crystal; symmetry; system; theory; mean nearest-neighbor separation [Å]; film thickness t from the outermost nuclear positions [Å]; shortest interatomic contact [Å]
NbVMo₂; Fm-3m, cubic; (110) slab, 4.4 Å thick layer; r²SCAN; 2.517; 2.421; 2.463
KTlCu₂Cl₄; I222, orthorhombic; (010) slab, 11.0 Å thick layer; r²SCAN; 2.380; 10.41; 2.112
YTi2Co2; I4/mmm; (100) surface, 8.2 Å film; r²SCAN; 2.370; 6.088; 2.175
AuCu₂SiS₄; I-42m, tetragonal; (100) slab, 8.0 Å thick layer; r²SCAN; 2.175; 8.145; 2.073